Computed values

| formula | case | method | result |
|---|---|---|---|
| antipolar Pbca phase of Hf0.5Zr0.5O2 with Sr substituted on 3.12% of the cation sites and 1.56% of the O sites vacant for charge compensation | film constrained in plane to the (111) net of the polar phase, biaxially strained by +2%, own lowest-energy orientation, alloy modeled by one Zr16Hf15SrO63 SQS | r2SCAN+rVV10 | mean qB(Sr) 1.61 e; mean qB(Hf) 2.73 e; mean qB(Zr) 2.69 e; mean qB(O) -1.36 e |
| HfO2 in the orthorhombic Pbcn structure with 3.12% Sr and 3.12% W substitution on the cation sublattice | 0 GPa, Hf30SrWO64 quasirandom supercell, single configuration | r2SCAN+rVV10 | mean qB(Sr) 1.61 e; mean qB(Hf) 2.73 e; mean qB(W) 3.17 e; mean qB(O) -1.36 e |